{"compound": "K₂MoO₃S", "space_group": "C2/m", "system": "neutral O monovacancy (2-fold site), 28-atom cell", "method": "r²SCAN", "remark": "doubtful", "calculated maximum bandgap in the neighbourhood of the Fermi energy [eV]": 1.670}
{"compound": "HgZn₇S₈", "space_group": "Cm", "system": "neutral H interstitial, 32-atom cell, from the pure elements", "method": "r²SCAN", "ΔEf [eV]": 1.84}